Q: What does ωB97M-V/SMD//B3LYP-D4 give for the second intermediate in the aqueous cleavage of the Si-O bond of Si(OSi(OH)3)2F-OSi(OH)3 (a cluster model of SiO2) by water (helped by H3PO4) (3 further explicit waters, etchant at 1 mol/L, associative path; at this point: adduct)?
A: The Si-O Wiberg bond order (bond to the leaving group) is 0.46, the intrinsic atomic orbital charge on the central Si is 1.93 e and the intrinsic atomic orbital charge on the leaving O is -0.98 e.

Q: What does ωB97M-V/SMD//B3LYP-D4 give for the third transition state in the aqueous cleavage of the Si-O bond of Si(OSi(OH)3)F2-OSi(OH)3 (a cluster model of SiO2) by water (3 further explicit waters, in pure water, associative path; at this point: Si-O breaks and H transfer)?
A: The Si-O Wiberg bond order (bond to the leaving group) is 0.37, the intrinsic atomic orbital charge on the central Si is 1.99 e and the intrinsic atomic orbital charge on the leaving O is -0.92 e.

Q: What does ωB97M-V/SMD//B3LYP-D4 give for the first transition state in the aqueous cleavage of the Si-O bond of SiF3-OSi(OH)3 (a cluster model of SiO2) by NH2OH (by its O) (3 further explicit waters, etchant at 1 mol/L, associative path; at this point: Si-O forms and H transfer)?
A: The Si-O Wiberg bond order (bond to the leaving group) is 0.76, the intrinsic atomic orbital charge on the central Si is 2.07 e, the intrinsic atomic orbital charge on the leaving O is -1.02 e and the Si-O Wiberg bond order (forming bond) is 0.24.

Q: What does ωB97M-V/SMD//B3LYP-D4 give for the fourth transition state in the aqueous cleavage of the Si-O bond of Si(OSiH3)F2-OSiH3 (a cluster model of SiO2) by water (helped by ethylenediamine) (3 further explicit waters, etchant at 1 mol/L, associative path; at this point: Si-O breaks)?
A: The Si-O Wiberg bond order (bond to the leaving group) is 0.20, the intrinsic atomic orbital charge on the central Si is 1.94 e and the intrinsic atomic orbital charge on the leaving O is -1.03 e.

Task: estimate the ωB97M-V/SMD//B3LYP-D4 result for the second transition state in the aqueous cleavage of the Si-O bond of Si(CH3)2(OH)-OSi(OH)3 (a cluster model of a low-k organosilicate) by water (3 further explicit waters, in pure water, associative path; at this point: H transfer).
Answer: Si-O Wiberg bond order (bond to the leaving group) 0.48, intrinsic atomic orbital charge on the central Si 1.69 e and intrinsic atomic orbital charge on the leaving O -1.04 e

Q: What does ωB97M-V/SMD//B3LYP-D4 give for the first transition state in the aqueous cleavage of the Si-O bond of SiF-O at a corner of the cage Si4O6, whose other corners bear H (a cluster model of SiO2) by acid hydrolysis with H3O⁺ (3 further explicit waters, etchant at 1 mol/L, associative path; at this point: Si-O forms and H transfer)?
A: The Si-O Wiberg bond order (bond to the leaving group) is 0.69, the intrinsic atomic orbital charge on the central Si is 1.96 e, the intrinsic atomic orbital charge on the leaving O is -1.01 e and the Si-O Wiberg bond order (forming bond) is 0.19.

Q: What does ωB97M-V/SMD//B3LYP-D4 give for the third intermediate in the aqueous cleavage of the Si-O bond of Si(OH)2F-OSi(OH)3 (a cluster model of SiO2) by water (helped by H2SO4) (3 further explicit waters, etchant at 1 mol/L, its parts already together, associative path; at this point: adduct)?
A: The Si-O Wiberg bond order (bond to the leaving group) is 0.35, the intrinsic atomic orbital charge on the central Si is 1.95 e and the intrinsic atomic orbital charge on the leaving O is -0.84 e.

Task: estimate the ωB97M-V/SMD//B3LYP-D4 result for the first transition state in the aqueous cleavage of the Si-O bond of Si(NH2)3-OSiH3 (a cluster model of silicon oxynitride) by HF with H3O⁺ (3 further explicit waters, etchant at 1 mol/L, its parts already together, associative path; at this point: Si-F forms and 2 H transfers).
Answer: Si-O Wiberg bond order (bond to the leaving group) 0.72, intrinsic atomic orbital charge on the central Si 1.80 e, intrinsic atomic orbital charge on the leaving O -1.01 e and Si-F Wiberg bond order (forming bond) 0.15

Q: What does ωB97M-V/SMD//B3LYP-D4 give for the second intermediate in the aqueous cleavage of the Si-O bond of SiF3-OAs(OH)2 (a cluster model of arsenic-doped oxide) by H3PO4 (3 further explicit waters, etchant at 1 mol/L, associative path; at this point: adduct)?
A: The Si-O Wiberg bond order (bond to the leaving group) is 0.57, the intrinsic atomic orbital charge on the central Si is 1.94 e and the intrinsic atomic orbital charge on the leaving O is -0.96 e.

Q: What does ωB97M-V/SMD//B3LYP-D4 give for the second intermediate in the aqueous cleavage of the Si-O bond of Si(OCH2CH3)3-OCH2CH3 by water (3 further explicit waters, in pure water, associative path; at this point: adduct)?
A: The Si-O Wiberg bond order (bond to the leaving group) is 0.53, the intrinsic atomic orbital charge on the central Si is 1.83 e and the intrinsic atomic orbital charge on the leaving O is -0.73 e.

Task: estimate the ωB97M-V/SMD//B3LYP-D4 result for the third saddle point along the reaction path for Si–O bond rupture by HF in water-solvated Si(OSiH$_3$)(OH)$_2$-OSiH$_3$ (cluster model for SiO$_2$) (3 further explicit waters, etchant at 1 mol/L, associative path; at this point: Si-O breaks).
Answer: Si-O Wiberg bond order (bond to the leaving group) 0.20, intrinsic atomic orbital charge on the central Si 1.95 e and intrinsic atomic orbital charge on the leaving O -0.86 e

Q: What does ωB97M-V/SMD//B3LYP-D4 give for the second transition state in the aqueous cleavage of the Si-O bond of Si(OH)3-OB(OH)2 (a cluster model of borosilicate glass) by F⁻ (3 further explicit waters, etchant at 1 mol/L, associative path; at this point: Si-O breaks)?
A: The Si-O Wiberg bond order (bond to the leaving group) is 0.20, the intrinsic atomic orbital charge on the central Si is 1.94 e and the intrinsic atomic orbital charge on the leaving O is -0.87 e.

Task: estimate the ωB97M-V/SMD//B3LYP-D4 result for the third transition state in the aqueous cleavage of the Si-O bond of Si(NHSiH3)(OSiH3)(OH)-OSiH3 (a cluster model of silicon oxynitride) by HF2⁻ (3 further explicit waters, etchant at 1 mol/L, associative path; at this point: Si-O breaks).
Answer: Si-O Wiberg bond order (bond to the leaving group) 0.20, intrinsic atomic orbital charge on the central Si 1.89 e and intrinsic atomic orbital charge on the leaving O -0.87 e

Q: What does ωB97M-V/SMD//B3LYP-D4 give for the second intermediate in the aqueous cleavage of the Si-O bond of Si(OSiH3)2F-OSiH3 (a cluster model of SiO2) by H3PO4 with H3O⁺ (3 further explicit waters, etchant at 1 mol/L, its parts already together, associative path; at this point: adduct)?
A: The Si-O Wiberg bond order (bond to the leaving group) is 0.39, the intrinsic atomic orbital charge on the central Si is 1.93 e and the intrinsic atomic orbital charge on the leaving O is -0.83 e.

Q: What does ωB97M-V/SMD//B3LYP-D4 give for the second transition state in the aqueous cleavage of the Si-O bond of Si(OH)3-OSO2OH (a cluster model of SiO2 in sulfuric acid) by water (helped by H3PO4) (3 further explicit waters, etchant at 1 mol/L, associative path; at this point: Si-O breaks and H transfer)?
A: The Si-O Wiberg bond order (bond to the leaving group) is 0.40, the intrinsic atomic orbital charge on the central Si is 1.89 e and the intrinsic atomic orbital charge on the leaving O is -0.94 e.

Task: estimate the ωB97M-V/SMD//B3LYP-D4 result for the second transition state in the aqueous cleavage of the Si-O bond of SiF3-OB(OH)3⁻ (a cluster model of borosilicate glass) by water (3 further explicit waters, in pure water, associative path; at this point: H transfer).
Answer: Si-O Wiberg bond order (bond to the leaving group) 0.75, intrinsic atomic orbital charge on the central Si 2.01 e and intrinsic atomic orbital charge on the leaving O -0.92 e

Task: estimate the ωB97M-V/SMD//B3LYP-D4 result for the third transition state in the aqueous cleavage of the Si-O bond of Si(OH)2F-OSiH3 (a cluster model of SiO2) by acid hydrolysis with H3O⁺ (4 further explicit waters, etchant at 1 mol/L, associative path; at this point: H transfer).
Answer: Si-O Wiberg bond order (bond to the leaving group) 0.45, intrinsic atomic orbital charge on the central Si 1.92 e and intrinsic atomic orbital charge on the leaving O -0.91 e

Task: estimate the ωB97M-V/SMD//B3LYP-D4 result for the second transition state in the aqueous cleavage of the Si-O bond of Si(OH)3-OB(OH)3⁻ (a cluster model of borosilicate glass) by HF (3 further explicit waters, etchant at 1 mol/L, associative path; at this point: Si-O breaks).
Answer: Si-O Wiberg bond order (bond to the leaving group) 0.24, intrinsic atomic orbital charge on the central Si 1.93 e and intrinsic atomic orbital charge on the leaving O -0.78 e

Task: estimate the ωB97M-V/SMD//B3LYP-D4 result for the third transition state in the aqueous cleavage of the Si-O bond of Si(OSiH3)F2-OSiH3 (a cluster model of SiO2) by F⁻ (3 further explicit waters, etchant at 1 mol/L, associative path; at this point: 3 H transfers).
Answer: Si-O Wiberg bond order (bond to the leaving group) 0.47, intrinsic atomic orbital charge on the central Si 1.91 e and intrinsic atomic orbital charge on the leaving O -0.98 e

Task: estimate the ωB97M-V/SMD//B3LYP-D4 result for the second intermediate in the aqueous cleavage of the Si-O bond of SiF2-O in the ring SiF2O(SiH2O)2 (a cluster model of strained SiO2) by HF with H3O⁺ (3 further explicit waters, etchant at 1 mol/L, its parts already together, associative path; at this point: adduct).
Answer: Si-O Wiberg bond order (bond to the leaving group) 0.33, intrinsic atomic orbital charge on the central Si 2.04 e and intrinsic atomic orbital charge on the leaving O -0.85 e

Task: estimate the ωB97M-V/SMD//B3LYP-D4 result for the second transition state in the aqueous cleavage of the Si-O bond of Si(OH)2-O in the ring Si(OH)2O(SiH2O)4 (a cluster model of SiO2) by OH⁻ (3 further explicit waters, etchant at 1 mol/L, associative path; at this point: Si-O breaks).
Answer: Si-O Wiberg bond order (bond to the leaving group) 0.21, intrinsic atomic orbital charge on the central Si 1.90 e and intrinsic atomic orbital charge on the leaving O -1.05 e

Q: What does ωB97M-V/SMD//B3LYP-D4 give for the first transition state in the aqueous cleavage of the Si-O bond of Si(OSi(OH)3)F2-OSi(OH)3 (a cluster model of SiO2) by F⁻ (3 further explicit waters, etchant at 1 mol/L, associative path; at this point: Si-F forms)?
A: The Si-O Wiberg bond order (bond to the leaving group) is 0.74, the intrinsic atomic orbital charge on the central Si is 2.03 e, the intrinsic atomic orbital charge on the leaving O is -1.02 e and the Si-F Wiberg bond order (forming bond) is 0.19.

Task: estimate the ωB97M-V/SMD//B3LYP-D4 result for the first intermediate in the aqueous cleavage of the Si-O bond of Si(OH)3-OPO(OH)2 (a cluster model of phosphosilicate glass) by HF with H3O⁺ (3 further explicit waters, etchant at 1 mol/L, its parts already together, associative path; at this point: adduct).
Answer: Si-O Wiberg bond order (bond to the leaving group) 0.50, intrinsic atomic orbital charge on the central Si 1.96 e, intrinsic atomic orbital charge on the leaving O -0.97 e and Si-F Wiberg bond order (new bond) 0.52

Task: estimate the ωB97M-V/SMD//B3LYP-D4 result for the third transition state in the aqueous cleavage of the Si-O bond of SiF3-OSi(CH3)3 (a cluster model of a silylated oxide or low-k film) by water (helped by H3PO4) (3 further explicit waters, etchant at 1 mol/L, associative path; at this point: H transfer).
Answer: Si-O Wiberg bond order (bond to the leaving group) 0.50, intrinsic atomic orbital charge on the central Si 2.01 e and intrinsic atomic orbital charge on the leaving O -0.90 e

Q: What does ωB97M-V/SMD//B3LYP-D4 give for the first transition state in the aqueous cleavage of the Si-O bond of Si(OSi(OH)3)2(OH)-OSi(OH)3 (a cluster model of SiO2) by acid hydrolysis with H3O⁺ (3 further explicit waters, etchant at 1 mol/L, associative path; at this point: Si-O forms)?
A: The Si-O Wiberg bond order (bond to the leaving group) is 0.60, the intrinsic atomic orbital charge on the central Si is 1.92 e, the intrinsic atomic orbital charge on the leaving O is -1.00 e and the Si-O Wiberg bond order (forming bond) is 0.20.

Q: What does ωB97M-V/SMD//B3LYP-D4 give for intermediate 1 in the scission of the Si-O bond of SiO$_2$ (cluster model SiF$_3$-OSi(OSiH$_3$)$_3$) by H$_3$PO$_4$ in an aqueous medium (3 further explicit waters, etchant at 1 mol/L, associative path; at this point: adduct)?
A: The Si-O Wiberg bond order (bond to the leaving group) is 0.65, the intrinsic atomic orbital charge on the central Si is 2.02 e and the intrinsic atomic orbital charge on the leaving O is -1.00 e.

Q: What does ωB97M-V/SMD//B3LYP-D4 give for the intermediate in the aqueous cleavage of the Si-O bond of Si(CH3)(OH)2-OSiH3 (a cluster model of a low-k organosilicate) by F⁻ with NH4⁺ (3 further explicit waters, etchant at 1 mol/L, its parts already together, associative path; at this point: adduct)?
A: The Si-O Wiberg bond order (bond to the leaving group) is 0.51, the intrinsic atomic orbital charge on the central Si is 1.80 e, the intrinsic atomic orbital charge on the leaving O is -1.02 e and the Si-F Wiberg bond order (new bond) is 0.41.

Task: estimate the ωB97M-V/SMD//B3LYP-D4 result for the second intermediate in the aqueous cleavage of the Si-O bond of Si(OH)2F-OSiH3 (a cluster model of SiO2) by HF with HCl (3 further explicit waters, etchant at 1 mol/L, its parts already together, associative path; at this point: adduct).
Answer: Si-O Wiberg bond order (bond to the leaving group) 0.41, intrinsic atomic orbital charge on the central Si 1.99 e and intrinsic atomic orbital charge on the leaving O -0.86 e

Task: estimate the ωB97M-V/SMD//B3LYP-D4 result for the first intermediate in the aqueous cleavage of the Si-O bond of Si(OH)3-OSi(OH)3 (a cluster model of SiO2) by water (helped by NH4⁺) (3 further explicit waters, etchant at 1 mol/L, associative path; at this point: adduct).
Answer: Si-O Wiberg bond order (bond to the leaving group) 0.68, intrinsic atomic orbital charge on the central Si 1.89 e and intrinsic atomic orbital charge on the leaving O -1.02 e

Task: estimate the ωB97M-V/SMD//B3LYP-D4 result for the second transition state in the aqueous cleavage of the Si-O bond of Si(OH)3-OAl(OH)3⁻ (a cluster model of a silicate of Al) by HF (3 further explicit waters, etchant at 1 mol/L, associative path; at this point: 2 H transfers).
Answer: Si-O Wiberg bond order (bond to the leaving group) 0.57, intrinsic atomic orbital charge on the central Si 1.90 e and intrinsic atomic orbital charge on the leaving O -1.04 e

Q: What does ωB97M-V/SMD//B3LYP-D4 give for the second intermediate in the aqueous cleavage of the Si-O bond of Si(OH)3-OSi(OH)3 (a cluster model of SiO2) by HF with H3O⁺ (3 further explicit waters, etchant at 1 mol/L, its parts already together, associative path; at this point: adduct)?
A: The Si-O Wiberg bond order (bond to the leaving group) is 0.56, the intrinsic atomic orbital charge on the central Si is 1.94 e, the intrinsic atomic orbital charge on the leaving O is -1.04 e and the Si-F Wiberg bond order (new bond) is 0.49.

Q: What does ωB97M-V/SMD//B3LYP-D4 give for the reaction intermediate for Si–O bond cleavage by OH⁻ in the SiO$_2$ cluster model Si(OSiH$_3$)F$_2$-OSiH$_3$ in aqueous solution (3 further explicit waters, etchant at 1 mol/L, associative path; at this point: adduct)?
A: The Si-O Wiberg bond order (bond to the leaving group) is 0.68, the intrinsic atomic orbital charge on the central Si is 1.93 e and the intrinsic atomic orbital charge on the leaving O is -1.02 e.